When ZrZn2 in P63/mmc is calculated with DFT-PBEsol, the mean spin polarization of the phonon-limited electrical conductivity is -28 %, the largest phonon-limited transport spin polarisation along any direction is 39 %, the magnitude of the average transport spin polarization (electron–phonon scattering only) is 28 % and the phonon-limited electrical resistivity at room temperature in the lowest-resistivity direction is 64.18 μΩ-cm. We ran DFT-PBEsol on rhombohedral Th2Fe7 and found that its mean spin polarization of the phonon-limited electrical conductivity is 15 %, its largest phonon-limited transport spin polarisation along any direction is 52 %, its magnitude of the average transport spin polarization (electron–phonon scattering only) is 15 % and its phonon-limited electrical resistivity at room temperature in the lowest-resistivity direction is 112.09 μΩ-cm. We ran DFT-PBEsol on L12 CoPt3 and found that its mean spin polarization of the phonon-limited electrical conductivity is 31 %, its largest phonon-limited transport spin polarisation along any direction is 31 %, its magnitude of the average transport spin polarization (electron–phonon scattering only) is 31 % and its phonon-limited electrical resistivity at room temperature in the lowest-resistivity direction is 7.67 μΩ-cm. We ran DFT-PBEsol on hexagonal GdZnSi in #187 and found that its mean spin polarization of the phonon-limited electrical conductivity is 48 %, its largest phonon-limited transport spin polarisation along any direction is 63 %, its magnitude of the average transport spin polarization (electron–phonon scattering only) is 48 % and its phonon-limited electrical resistivity at room temperature in the lowest-resistivity direction is 26.65 μΩ-cm.